Crystal	Theory	E$_{form}$ vs. the atom in crystalline Si [eV]	Hopping barrier [eV]
Si hopping along Si³⁺-O-Si⁴⁺ at a Si(110)/SiO2 interface, model C (across 33: Si-O-Si 156°)	PET-MAD (a learned potential)	3.79	1.73